Relaxed structures from a DFT study of Mg on Hf's site next to Y on Hf's site in HfO2 (Pca21)

They can include metastable forms and reference structures, such as a clean host or a free molecule. Learned potentials proposed many of the starting structures, and made any amorphous part.

A periodic cell (Hf46MgO96Y, charge -3), relaxed in DD-r2SCAN (21.2% exact exchange):
144
Lattice="-5.2256 -10.0338 5.043 -5.2256 5.0169 -10.086 5.2256 -5.0169 -10.086" pbc="T T T"
Hf -0.155 -1.126 -17.697
O -1.404 -4.845 -16.392
O -1.303 0.139 -16.345
O -3.296 -2.863 -15.818
O -0.699 -2.193 -15.835
Hf -2.464 -6.215 -15.132
Hf 0.165 -3.849 -15.129
Hf -2.428 -1.163 -15.132
Mg -5.014 -8.799 -15.018
O -3.83 -5.206 -13.869
O -1.217 -4.814 -13.862
O -1.219 0.206 -13.852
O -3.823 -0.198 -13.844
O -1.912 -7.174 -13.314
O -4.526 -2.855 -13.301
O 0.68 -2.859 -13.32
O -1.925 -2.152 -13.307
O -4.516 -7.867 -13.177
Hf -2.807 -8.867 -12.612
Hf -5.392 -6.181 -12.617
Hf -0.174 -6.183 -12.605
Hf 2.446 -3.863 -12.602
Hf -2.784 -3.849 -12.606
Hf -0.171 -1.168 -12.606
Hf -2.793 1.183 -12.595
O 1.175 -5.189 -11.371
O 3.733 -4.932 -11.44
O -3.977 -10.246 -11.336
O -1.38 -9.833 -11.346
O -4.003 -5.209 -11.333
O -1.416 -4.832 -11.346
O -4.009 -0.203 -11.337
O -1.397 0.197 -11.347
O -5.933 -7.173 -10.777
O -0.696 -7.171 -10.777
O -3.315 -2.863 -10.782
O 1.899 -2.863 -10.792
O -5.913 -2.155 -10.777
O -0.722 -2.159 -10.813
O -3.288 -7.901 -10.73
O -3.285 2.124 -10.743
Hf -2.434 -11.2 -10.09
Hf -5.051 -8.877 -10.094
Hf 0.173 -8.871 -10.068
Hf -2.448 -6.189 -10.073
Hf 2.797 -6.155 -10.073
Hf -5.066 -3.857 -10.077
Hf 0.157 -3.852 -10.086
Hf -2.451 -1.164 -10.089
Hf -5.057 1.167 -10.078
O 1.3 -5.291 -8.877
O 4.059 -4.895 -8.905
O -3.834 -10.23 -8.83
O -1.221 -9.853 -8.822
O -3.841 -5.215 -8.817
O -6.444 -4.827 -8.816
O -1.256 -4.804 -8.821
O -3.836 -0.207 -8.821
O -6.437 0.185 -8.822
O -1.225 0.2 -8.842
O -1.931 -12.196 -8.283
O -4.541 -7.878 -8.252
O -1.918 -7.163 -8.253
O 3.308 -7.187 -8.256
O -4.538 -2.872 -8.258
O 0.626 -2.818 -8.336
O -7.138 -2.167 -8.265
O -1.953 -2.135 -8.265
O -4.533 2.145 -8.267
O 0.674 -7.902 -8.23
O -7.153 -7.151 -8.227
Hf -2.783 -8.866 -7.569
Hf 2.446 -8.865 -7.555
Hf -0.156 -6.165 -7.563
Hf -2.782 -3.844 -7.561
Y 2.502 -3.833 -7.583
Hf -5.401 -1.175 -7.558
Hf -0.169 -1.163 -7.588
Hf -2.789 1.177 -7.569
Hf -0.185 -11.252 -7.51
Hf -5.4 -6.182 -7.547
Hf -8.057 -3.852 -7.51
O -4.015 -10.214 -6.321
O 1.213 -10.216 -6.304
O -1.395 -9.806 -6.313
O -9.178 -5.277 -6.327
O -3.998 -5.209 -6.298
O 1.198 -5.246 -6.256
O -6.594 -4.797 -6.297
O -1.396 -4.817 -6.302
O -4.007 -0.195 -6.31
O -1.391 0.201 -6.324
O -0.723 -12.186 -5.778
O -8.524 -2.835 -5.777
O -0.698 -2.159 -5.774
O -3.308 -7.866 -5.749
O -5.919 -7.157 -5.735
O -0.699 -7.164 -5.727
O -3.308 -2.859 -5.747
O -5.899 -2.145 -5.728
O -3.298 2.145 -5.742
O 1.894 -2.843 -5.587
Hf -2.396 -11.222 -5.055
Hf 0.172 -8.853 -5.054
Hf -5.055 -8.859 -5.049
Hf -7.703 -6.151 -5.046
Hf -2.435 -6.179 -5.036
Hf -5.053 -3.847 -5.036
Hf 0.183 -3.836 -5.015
Hf -2.428 -1.165 -5.049
O -3.841 -10.198 -3.808
O -1.21 -9.753 -3.798
O -3.82 -5.197 -3.778
O -6.432 -4.823 -3.786
O -1.213 -4.83 -3.775
O -3.826 -0.206 -3.79
O -1.213 0.199 -3.819
O -9.011 -5.231 -3.746
O -1.913 -2.177 -3.268
O -1.899 -12.025 -3.246
O -4.523 -7.864 -3.234
O -7.134 -7.177 -3.209
O -1.924 -7.155 -3.208
O -4.532 -2.862 -3.213
O 0.667 -2.881 -3.152
Hf -2.773 -8.876 -2.542
Hf -5.398 -6.179 -2.523
Hf -0.169 -6.185 -2.514
Hf -2.775 -3.833 -2.504
Hf -0.17 -1.132 -2.475
O -3.998 -10.234 -1.284
O -1.387 -9.819 -1.256
O -4.01 -5.217 -1.257
O -1.402 -4.839 -1.255
O -3.303 -7.88 -0.722
O -5.918 -7.173 -0.714
O -3.315 -2.862 -0.701
O -0.705 -2.198 -0.711
Hf -2.44 -11.188 0.02
Hf -5.05 -8.872 -0.018
Hf -2.45 -6.198 0.014
O -3.848 -10.219 1.242
O -3.813 -5.201 1.258
O -4.525 -7.866 1.771

A periodic cell (Hf46MgO96Y, net moment 1 μB), relaxed in r2SCAN:
144
Lattice="-5.2462 -10.0603 5.0588 -5.2462 5.0301 -10.1176 5.2462 -5.0301 -10.1176" pbc="T T T"
Hf -0.171 -1.162 -17.711
O -1.375 -4.794 -16.443
O -1.38 0.209 -16.421
O -3.649 -7.705 -15.969
O -0.689 -2.152 -15.869
Hf -2.453 -6.082 -15.176
Hf 0.192 -3.843 -15.18
Hf -2.438 -1.162 -15.169
O -3.864 -5.205 -13.898
O -1.241 -4.836 -13.917
O -3.835 -0.195 -13.912
O -1.205 0.203 -13.897
O -2.051 -7.226 -13.395
O 0.712 -2.863 -13.368
O -4.455 -7.815 -13.272
O -4.546 -2.852 -13.344
O -1.923 -2.157 -13.344
Hf 2.467 -3.901 -12.663
Hf -2.776 -8.976 -12.615
Hf -0.188 -6.198 -12.646
Hf -5.433 -6.101 -12.595
Hf -2.804 -3.825 -12.622
Hf -0.161 -1.166 -12.647
Hf -2.8 1.172 -12.638
O -4.017 -10.27 -11.357
O -1.399 -9.89 -11.367
O 1.183 -5.293 -11.407
O 3.803 -4.922 -11.434
O -1.414 -4.841 -11.385
O -4.035 -0.198 -11.381
O -1.422 0.192 -11.379
O -4.015 -5.204 -11.348
O -0.719 -7.207 -10.853
O 1.972 -3.023 -10.866
O -3.29 -7.924 -10.78
O -3.32 -2.86 -10.81
O -5.936 -2.159 -10.816
O -0.672 -2.163 -10.825
O -3.311 2.139 -10.798
O -5.895 -7.154 -10.745
Hf -2.437 -11.252 -10.081
Hf -5.05 -8.876 -10.087
Hf 0.177 -8.872 -10.136
Hf -2.458 -6.212 -10.1
Hf 2.799 -6.193 -10.127
Hf 0.19 -3.878 -10.141
Hf -5.078 -3.844 -10.086
Hf -2.448 -1.163 -10.117
Hf -5.077 1.165 -10.11
O -1.199 -9.866 -8.874
O 1.383 -5.246 -8.865
O -3.85 -0.218 -8.85
O -6.467 0.182 -8.852
O -1.243 0.202 -8.862
O -3.812 -10.26 -8.835
O -3.841 -5.221 -8.837
O 4 -4.864 -8.837
O -6.481 -4.833 -8.839
O -1.21 -4.834 -8.85
O 0.795 -2.814 -8.363
O -4.525 -7.897 -8.262
O 0.701 -7.898 -8.303
O -7.178 -7.189 -8.276
O -1.918 -7.201 -8.283
O 3.331 -7.195 -8.293
O -4.552 -2.869 -8.276
O -7.174 -2.18 -8.296
O -1.907 -2.18 -8.306
O -4.559 2.144 -8.275
O -1.858 -12.23 -8.211
Hf -0.057 -11.204 -7.679
Hf -2.758 -8.915 -7.552
Hf 2.468 -8.858 -7.596
Hf -5.418 -6.211 -7.587
Hf -0.171 -6.203 -7.59
Hf -8.077 -3.923 -7.649
Hf -2.791 -3.86 -7.581
Hf 2.48 -3.908 -7.602
Hf -5.436 -1.174 -7.589
Hf -0.17 -1.168 -7.607
Hf -2.8 1.168 -7.599
O -4.084 -10.192 -6.352
O -1.289 -9.955 -6.35
O -9.208 -5.264 -6.365
O 1.277 -10.202 -6.344
O -4.036 -5.232 -6.317
O 1.227 -5.227 -6.331
O -6.673 -4.779 -6.307
O -1.409 -4.837 -6.32
O -4.037 -0.211 -6.323
O -1.405 0.183 -6.346
O 0.123 -12.456 -5.888
O 1.932 -7.879 -5.758
O -5.946 -7.162 -5.767
O -0.7 -7.196 -5.767
O -3.368 -2.855 -5.771
O 1.94 -2.885 -5.765
O -6.087 -2.189 -5.76
O -0.703 -2.184 -5.792
O -3.287 -7.918 -5.737
O -3.299 2.143 -5.744
Hf -5.097 -8.87 -5.063
Hf 0.163 -8.883 -5.069
Hf -7.725 -6.189 -5.068
Hf -5.096 -3.864 -5.064
Hf 0.179 -3.855 -5.055
Hf -2.449 -1.177 -5.069
Mg 0.145 -14.245 -5.015
Y -2.526 -11.261 -4.995
Hf -2.458 -6.196 -5.05
O -3.919 -10.188 -3.753
O -9.091 -5.249 -3.761
O -3.848 -5.201 -3.801
O -6.474 -4.842 -3.787
O -1.215 -4.83 -3.799
O -3.859 -0.218 -3.809
O -1.205 0.182 -3.827
O -1.213 -9.799 -3.749
O -4.547 -7.858 -3.252
O -1.938 -2.178 -3.259
O -7.177 -7.199 -3.228
O -1.931 -7.162 -3.225
O -4.606 -2.869 -3.233
O 0.693 -2.872 -3.233
O -1.757 -12.298 -3.121
Hf -2.802 -8.864 -2.54
Hf -5.421 -6.206 -2.527
Hf -0.17 -6.19 -2.533
Hf -2.796 -3.856 -2.529
Hf -0.169 -1.162 -2.513
O -4.014 -10.279 -1.272
O -4.034 -5.23 -1.267
O -1.414 -4.839 -1.267
O -1.408 -9.847 -1.239
O -3.317 -7.897 -0.748
O -5.945 -7.201 -0.703
O -3.316 -2.878 -0.71
O -0.687 -2.181 -0.7
Hf -2.446 -11.262 -0.008
Hf -5.071 -8.91 -0.04
Hf -2.447 -6.222 -0.01
O -3.848 -10.275 1.229
O -3.822 -5.211 1.247
O -4.486 -7.886 1.693

A periodic cell (Hf46MgO96Y, charge -1), relaxed in r2SCAN:
144
Lattice="-5.2462 -10.0603 5.0588 -5.2462 5.0301 -10.1176 5.2462 -5.0301 -10.1176" pbc="T T T"
Hf -0.169 -1.15 -17.707
O -1.368 -4.793 -16.441
O -1.386 0.208 -16.418
O -3.642 -7.694 -15.953
O -0.685 -2.145 -15.859
Hf -2.425 -6.083 -15.155
Hf 0.202 -3.834 -15.182
Hf -2.442 -1.163 -15.163
Mg -5.065 -9.132 -14.999
O -3.84 -5.213 -13.901
O -1.225 -4.807 -13.916
O -3.835 -0.193 -13.903
O -1.204 0.206 -13.894
O -1.933 -7.194 -13.396
O 0.713 -2.857 -13.362
O -4.54 -2.852 -13.346
O -1.928 -2.151 -13.334
O -4.529 -7.922 -13.209
Hf -0.181 -6.209 -12.658
Hf 2.469 -3.893 -12.655
Hf -2.825 -8.883 -12.642
Hf -5.398 -6.238 -12.612
Hf -2.805 -3.837 -12.626
Hf -0.165 -1.165 -12.641
Hf -2.804 1.179 -12.633
O -1.402 -9.87 -11.38
O 1.19 -5.289 -11.396
O -4.013 -5.225 -11.362
O 3.793 -4.922 -11.433
O -1.408 -4.835 -11.385
O -4.036 -0.199 -11.375
O -1.429 0.194 -11.374
O -4.01 -10.277 -11.345
O 1.967 -3.016 -10.855
O -3.286 -7.917 -10.767
O -0.708 -7.195 -10.838
O -3.324 -2.869 -10.811
O -5.936 -2.166 -10.817
O -0.675 -2.161 -10.819
O -3.315 2.144 -10.792
O -5.899 -7.16 -10.719
Hf -2.436 -11.226 -10.102
Hf -5.048 -8.888 -10.095
Hf 0.173 -8.875 -10.146
Hf -2.452 -6.202 -10.102
Hf 2.796 -6.183 -10.122
Hf -5.086 -3.871 -10.11
Hf 0.187 -3.884 -10.139
Hf -2.454 -1.169 -10.117
Hf -5.08 1.167 -10.104
O -1.202 -9.86 -8.878
O 1.371 -5.249 -8.857
O -6.469 0.178 -8.85
O -1.246 0.197 -8.859
O -3.811 -10.259 -8.83
O -3.849 -5.226 -8.842
O 3.974 -4.866 -8.833
O -6.485 -4.832 -8.839
O -1.223 -4.835 -8.847
O -3.85 -0.216 -8.85
O -4.529 -7.9 -8.259
O 0.698 -7.901 -8.299
O -7.184 -7.183 -8.265
O -1.923 -7.198 -8.275
O 3.334 -7.199 -8.286
O -4.557 -2.875 -8.286
O 0.745 -2.838 -8.347
O -7.178 -2.177 -8.293
O -1.923 -2.174 -8.299
O -4.565 2.138 -8.261
O -1.857 -12.224 -8.203
Hf -0.06 -11.198 -7.677
Hf -2.763 -8.913 -7.552
Hf 2.466 -8.86 -7.592
Hf -5.422 -6.213 -7.589
Hf -0.173 -6.205 -7.584
Hf -8.08 -3.921 -7.642
Hf -2.799 -3.861 -7.583
Hf 2.471 -3.895 -7.596
Hf -5.433 -1.181 -7.592
Hf -0.173 -1.174 -7.606
Hf -2.801 1.169 -7.597
O -1.291 -9.949 -6.354
O -4.091 -10.186 -6.346
O 1.279 -10.201 -6.344
O -9.214 -5.237 -6.344
O -4.039 -5.231 -6.318
O 1.218 -5.228 -6.319
O -6.672 -4.777 -6.311
O -1.414 -4.839 -6.316
O -4.032 -0.212 -6.322
O -1.403 0.185 -6.342
O 0.129 -12.442 -5.877
O 1.938 -7.879 -5.755
O -5.944 -7.161 -5.766
O -0.697 -7.204 -5.761
O -3.361 -2.853 -5.774
O -6.069 -2.192 -5.777
O -0.703 -2.182 -5.789
O -3.288 -7.918 -5.734
O 1.935 -2.892 -5.739
O -3.289 2.147 -5.742
Hf 0.164 -8.9 -5.057
Hf -7.727 -6.179 -5.065
Hf -5.092 -3.864 -5.058
Hf -2.444 -1.176 -5.063
Y -2.527 -11.252 -4.99
Hf -5.1 -8.863 -5.049
Hf -2.454 -6.202 -5.046
Hf 0.177 -3.851 -5.044
O -3.843 -5.206 -3.801
O -6.475 -4.836 -3.799
O -1.213 -4.839 -3.792
O -3.851 -0.212 -3.807
O -1.2 0.189 -3.823
O -3.923 -10.186 -3.75
O -1.185 -9.832 -3.749
O -9.08 -5.285 -3.749
O -1.922 -2.177 -3.259
O -4.54 -7.855 -3.242
O -7.167 -7.21 -3.235
O -1.923 -7.179 -3.226
O -4.56 -2.871 -3.236
O 0.688 -2.869 -3.217
O -1.879 -12.245 -3.079
Hf -2.779 -8.889 -2.535
Hf -5.43 -6.193 -2.532
Hf -0.167 -6.197 -2.527
Hf -2.788 -3.853 -2.527
Hf -0.165 -1.143 -2.49
O -4.017 -10.283 -1.268
O -4.029 -5.234 -1.27
O -1.409 -4.844 -1.261
O -1.402 -9.859 -1.237
O -3.309 -7.906 -0.742
O -5.942 -7.192 -0.703
O -3.312 -2.881 -0.706
O -0.69 -2.18 -0.693
Hf -2.445 -11.255 -0.014
Hf -5.07 -8.903 -0.04
Hf -2.448 -6.226 -0.009
O -3.847 -10.272 1.237
O -3.826 -5.211 1.244
O -4.487 -7.882 1.697

A periodic cell (Hf46MgO96Y, charge -3), relaxed in r2SCAN:
144
Lattice="-5.2462 -10.0603 5.0588 -5.2462 5.0301 -10.1176 5.2462 -5.0301 -10.1176" pbc="T T T"
Hf -0.156 -1.13 -17.754
O -1.414 -4.857 -16.441
O -1.311 0.14 -16.394
O -3.308 -2.869 -15.866
O -0.7 -2.2 -15.883
Hf -2.473 -6.232 -15.182
Hf 0.167 -3.86 -15.178
Hf -2.437 -1.167 -15.18
Mg -5.031 -8.825 -15.069
O -3.841 -5.222 -13.91
O -1.217 -4.825 -13.903
O -3.834 -0.2 -13.886
O -1.22 0.209 -13.893
O -1.921 -7.194 -13.356
O 0.681 -2.866 -13.36
O -4.545 -2.862 -13.342
O -1.934 -2.158 -13.348
O -4.534 -7.886 -13.219
Hf -2.818 -8.89 -12.652
Hf -5.414 -6.196 -12.658
Hf -0.176 -6.2 -12.647
Hf -2.795 -3.859 -12.647
Hf 2.455 -3.874 -12.644
Hf -0.173 -1.171 -12.648
Hf -2.805 1.187 -12.636
O 3.745 -4.942 -11.473
O -3.997 -10.275 -11.371
O -1.389 -9.857 -11.379
O -4.023 -5.225 -11.366
O 1.175 -5.204 -11.405
O -1.426 -4.843 -11.379
O -4.03 -0.205 -11.371
O -1.408 0.2 -11.38
O -3.3 -7.92 -10.763
O -5.956 -7.194 -10.812
O -0.697 -7.191 -10.81
O -3.326 -2.869 -10.815
O 1.909 -2.872 -10.824
O -5.934 -2.161 -10.81
O -0.723 -2.165 -10.846
O -3.298 2.131 -10.776
Hf -2.443 -11.23 -10.124
Hf -5.07 -8.901 -10.128
Hf 0.174 -8.895 -10.102
Hf -2.457 -6.206 -10.107
Hf 2.807 -6.172 -10.106
Hf -5.086 -3.867 -10.111
Hf 0.157 -3.862 -10.12
Hf -2.46 -1.167 -10.122
Hf -5.076 1.171 -10.112
O -3.845 -10.258 -8.856
O 1.308 -5.308 -8.904
O 4.079 -4.907 -8.933
O -1.226 0.202 -8.867
O -1.221 -9.878 -8.848
O -3.851 -5.231 -8.842
O -6.464 -4.839 -8.842
O -1.257 -4.815 -8.847
O -3.847 -0.209 -8.847
O -6.458 0.188 -8.848
O 0.627 -2.824 -8.363
O -1.941 -12.229 -8.309
O -4.56 -7.898 -8.278
O 0.675 -7.922 -8.255
O -7.182 -7.171 -8.252
O -1.927 -7.183 -8.278
O 3.319 -7.206 -8.279
O -4.558 -2.878 -8.284
O -7.168 -2.174 -8.291
O -1.962 -2.142 -8.291
O -4.553 2.152 -8.293
Hf -2.795 -8.889 -7.595
Hf 2.455 -8.888 -7.58
Hf -5.421 -6.199 -7.572
Hf -0.158 -6.181 -7.59
Hf -2.794 -3.854 -7.587
Y 2.511 -3.845 -7.609
Hf -5.423 -1.178 -7.584
Hf -0.169 -1.166 -7.615
Hf -2.801 1.181 -7.594
Hf -0.187 -11.282 -7.537
Hf -8.089 -3.861 -7.538
O -4.035 -10.243 -6.34
O 1.213 -10.245 -6.323
O -1.405 -9.828 -6.331
O -9.22 -5.29 -6.343
O 1.198 -5.26 -6.274
O -4.018 -5.224 -6.315
O -6.625 -4.808 -6.315
O -1.406 -4.828 -6.32
O -4.027 -0.197 -6.327
O -1.401 0.203 -6.341
O -0.725 -12.22 -5.799
O -3.319 -7.886 -5.767
O -5.941 -7.177 -5.752
O -3.319 -2.865 -5.765
O -8.557 -2.842 -5.797
O -0.698 -2.165 -5.792
O -3.31 2.151 -5.759
O -0.7 -7.183 -5.744
O -5.922 -2.152 -5.746
O 1.903 -2.849 -5.603
Hf -2.403 -11.253 -5.075
Hf -5.074 -8.883 -5.067
Hf 0.173 -8.877 -5.072
Hf -7.733 -6.166 -5.065
Hf -2.444 -6.196 -5.054
Hf -5.072 -3.857 -5.054
Hf -2.437 -1.169 -5.067
Hf 0.184 -3.845 -5.032
O -3.851 -10.226 -3.818
O -1.211 -9.776 -3.807
O -9.043 -5.245 -3.757
O -3.831 -5.212 -3.788
O -6.453 -4.834 -3.796
O -1.213 -4.841 -3.785
O -3.836 -0.209 -3.799
O -1.213 0.201 -3.828
O -1.905 -12.059 -3.26
O -1.922 -2.184 -3.277
O -4.543 -7.884 -3.244
O -7.165 -7.196 -3.218
O -1.934 -7.174 -3.218
O -4.552 -2.869 -3.223
O 0.668 -2.887 -3.161
Hf -2.784 -8.9 -2.553
Hf -5.42 -6.196 -2.534
Hf -0.17 -6.201 -2.524
Hf -2.786 -3.843 -2.514
Hf -0.171 -1.133 -2.484
O -4.017 -10.263 -1.286
O -1.396 -9.843 -1.259
O -4.031 -5.233 -1.259
O -1.412 -4.85 -1.257
O -3.314 -7.9 -0.723
O -5.94 -7.193 -0.715
O -3.327 -2.869 -0.703
O -0.706 -2.203 -0.712
Hf -2.448 -11.217 0.018
Hf -5.069 -8.896 -0.021
Hf -2.459 -6.214 0.012
O -3.858 -10.247 1.248
O -3.823 -5.217 1.264
O -4.545 -7.887 1.778
